Within r²SCAN, Ir2PtCoSi4 [Pm] is found to have a mean distance from the Ir site to its 10 nearest neighbours of 2.630 Å. Within PET-OMAD-S (machine-learned potential), Zr2S2SeTe [Pm] (remark: doubtful: it includes the strain energy of another functional's geometry) is found to have a formation energy of -1.22 eV per atom. Within r²SCAN, TaNb3Au8 [Immm] is found to have a density of states within about 0.4 eV of the Fermi level of 0.326 states/eV per atom. Within GGA-PBEsol, Mn2ScBa3O9 [P-3m1] (remark: not the ground state) is found to have a magnetic moment of 0.33 μB per atom. Zn2Ta [Fd-3m] was studied in r²SCAN, where its density equals 11.87 g/cm³, its mean distance to the nearest neighbour equals 2.632 Å, its lattice constant a equals 7.039 Å and its mean distance from the Zn site to its 6 nearest neighbours equals 2.489 Å. Within LDA, CSe2 [P42/mnm] (at 1 GPa) is found to have a calculated band gap of 1.41 eV. Within MACE-MPA-0 (machine-learned potential), Sc3AsS3 [Cm] is found to have a shear modulus (Hill average) of 8.93 GPa, a Young's modulus (Hill average) of 24.08 GPa, a Poisson's ratio (Hill average) of 0.348, a longitudinal speed of sound in a polycrystal of 3.914 km/s, a transverse speed of sound in a polycrystal of 1.890 km/s and an elastic Debye temperature of 205.8 K. MgBaF2 [R-3m] was studied in r²SCAN, where its density of states within about 0.2 eV of the Fermi level equals 0.110 states/eV per atom. Within TASK, MgBa2S3 [P-3m1] is found to have a hole mass (harmonic mean over directions) of 0.660 m_e. Within HSE06@PBE, ordered GaP0.6As0.4 [C2] is found to have a calculated smallest direct gap of 2.084 eV. Measurements on GaP0.6As0.4 (alloy, F-43m) find a smallest direct gap of 2.16 eV (polycrystal, 1e+17 carriers per cm³, 300 K, electroreflectance). GdBa2SbO6 double perovskite was studied in r²SCAN, where its volume equals 15.3 Å³ per atom. Within WC, NbFe2 [Fd-3m] is found to have a density of states within about 0.2 eV of the Fermi level of 1.336 states/eV per atom, a spin polarisation near the Fermi level of -0.61 % and a largest spin moment on one atom of 0.963 μB.